Computed values

- Ti at the Σ7 (21-30)[0001] symmetric tilt grain boundary in hcp Ru, substituting for Ru, 1.64 solute atoms per nm²: PBEsol + Landauer transport (remark: the same calculation in r2SCAN missed its lab check on pure metals' clean boundaries; may not be converged) added area-specific resistance vs. the undoped boundary 0.083 fΩ m², Sharvin-corrected specific resistance 0.662 fΩ m², mean electron reflectance 49.1 %, Landauer conductance per unit area 0.7422 ×10¹⁵ S/m²
- interstitial C at the asymmetric 40.5° grain boundary (5 -14 3)/(-5 -13 6) (Σ23) in bcc Mo, site ranked 69 of 82 from the most stable by a learned potential, 0.66 solute atoms per nm²: r²SCAN + Landauer transport (remark: this method missed its lab check on pure metals' clean boundaries) added area-specific resistance vs. the undoped boundary 0.033 fΩ m², Sharvin-corrected specific resistance 0.961 fΩ m², ⟨R⟩ for electrons impinging from the (5 -14 3) grain 54.3 %, ⟨R⟩ for electrons impinging from the (-5 -13 6) grain 53.6 %, Landauer conductance per unit area 0.5612 ×10¹⁵ S/m²
- nitrogen at the Σ13 (431) symmetric tilt boundary about the [-111] axis in fcc copper, interstitial, 3.07 solute atoms per nm²: r²SCAN + Landauer transport (remark: this method missed its lab check on pure metals' clean boundaries; the solute changed the boundary's structure; may not be converged) added area-specific resistance vs. the undoped boundary 0.437 fΩ m², Sharvin-corrected specific resistance 0.579 fΩ m², mean electron reflectance 40.1 %, Landauer conductance per unit area 0.6926 ×10¹⁵ S/m²
- interstitial H at the Σ7 (321)[-111] symmetric tilt grain boundary in CsCl-type RuAl, 3.0 solute atoms per nm²: PBEsol + Landauer transport (remark: the same calculation in r2SCAN missed its lab check on pure metals' clean boundaries; may not be converged) added area-specific resistance vs. the undoped boundary 0.28 fΩ m², Sharvin-corrected specific resistance 1.35 fΩ m², mean electron reflectance 64.9 %, Landauer conductance per unit area 0.4806 ×10¹⁵ S/m²
- Ti at the Σ5 (310)[001] symmetric tilt grain boundary of Rh (fcc), substituting for Rh, 1.09 solute atoms per nm²: r²SCAN + Landauer transport (remark: this method missed its lab check on pure metals' clean boundaries; may not be converged) added area-specific resistance vs. the undoped boundary 0.036 fΩ m², Sharvin-corrected specific resistance 0.561 fΩ m², mean electron reflectance 57.0 %, Landauer conductance per unit area 1.017 ×10¹⁵ S/m²
- interstitial H at the Σ7 (321)[-111] symmetric tilt grain boundary in CsCl-type NiAl, 1.09 solute atoms per nm²: r²SCAN + Landauer transport (remark: this method missed its lab check on pure metals' clean boundaries; may not be converged) added area-specific resistance vs. the undoped boundary -0.016 fΩ m², Sharvin-corrected specific resistance 0.723 fΩ m², mean electron reflectance 43.0 %, Landauer conductance per unit area 0.5945 ×10¹⁵ S/m²
- fcc Ir Σ11 (113)[1-10] symmetric tilt GB with S at the boundary, substituting for Ir, 1.17 solute atoms per nm²: r²SCAN + Landauer transport (remark: this method missed its lab check on pure metals' clean boundaries; may not be converged) added area-specific resistance vs. the undoped boundary 0.059 fΩ m², Sharvin-corrected specific resistance 0.343 fΩ m², mean electron reflectance 41.1 %, Landauer conductance per unit area 1.199 ×10¹⁵ S/m²